Calculated properties

The (1 0 0) face of HfFeP in Pnma (12.4-Å-thick slab) was studied in DFT-r2SCAN, where its work function equals 4.8 eV.
Within DFT-HSE06, a cobalt substitutional on chromium in Zn2CrAl3O8 in R-3m (substituted fraction x = 1/4) (remark: doubtful: the run may have ended in a false, metastable or unconverged electronic or spin state) is found to have a theoretical widest gap near the Fermi level of 2.576 eV, a theoretical gap between filled and empty levels of 2.576 eV, a net spin moment of the cell of 13 μB and a largest spin moment on one atom of 3.189 μB.
In3AsSSe2 in Pmn21 was studied in SevenNet-l3i5 (machine-learned potential), where its volume equals 31 Å³ per atom.
The (1 1 0) face of CaScAu4 in P4/mmm (10.1-Å-thick slab) was studied in DFT-PBEsol, where its density of states within about 0.2 eV of the Fermi level equals 0.565 states/eV per atom.
Within DFT-PBEsol, the (11-20) face of ScAl2 in P6/mmm (6.7-Å-thick slab) is found to have a theoretical band gap of 0.0 eV. In experiments on bulk ScAl2 (C15 (Cu2Mg type), Fd-3m), the band gap is 0 eV (a metal, no gap).
Within r2SCAN+D3(BJ), the (11-20) face of In4NP3 in P3m1 (10.0-Å-thick slab) is found to have a theoretical band gap of 0.9 eV.
The (11-20) face of VFe4AlSi2 in R-3m (3.9-Å-thick slab) was studied in PET-OMat-S (machine-learned potential), where its surface energy equals 2.2 J/m².
Within HSEsol, a thin film exposing the (100) face of CsAgBr2 (around 10 angstroms thick, outermost silver swapped out for gold) is found to have an electron affinity of 3.0 eV.